## Ag7In2Mg3 (I4/mmm)
r2SCAN meta-GGA results
shear modulus: 23 GPa
Young's modulus: 62 GPa